First-principles data

crystal; space group; case; theory; remark; result
Au7Li; I4/mmm; -; PET-OMat-S (machine-learned potential); -; "G_VRH 19.89 GPa; polycrystalline Young's modulus (Hill) 56.43 GPa; c11 134.3 GPa; c12 111.7 GPa; c13 104.1 GPa; c33 129.9 GPa"
molysite (ferric chloride); -; -; MS2; not the ground state; magnetic moment 0.25 μ_B/atom
Au2InSn; R-3m; -; OFR2; doubtful: it relaxed to a cell whose proportions differ from the given one's by over 8%; E_form -0.16 eV/atom
AuAgCl6; P312; under 1 GPa; ωB97X; doubtful; calculated Eg^dir 5.559 eV
SrAu2O2; I41/amd; -; evGW0@r2SCAN; -; calculated Eg^dir 2.316 eV
Ni2In-type Mn2Sn; -; spin-unpolarized; r2SCAN-L; doubtful: it includes the strain energy of another functional's geometry; E − EFM (FM-initialized reference) 886.2 meV per Mn atom
Ag3AuCd2O8; P-1; biaxially strained by -3.6% in the (010) plane, cell otherwise fixed; r2SCAN; -; "average nearest-neighbor distance 2.028 angstrom; distance from silver to the closest atom in its first coordination shell 1.974 angstrom; distance from Ag to its farthest first-shell neighbor 1.988 angstrom"
Nb2MnIr3; Cmmm; 120° spin spiral; LDA; doubtful; atomic volume 14.2 Å^3/atom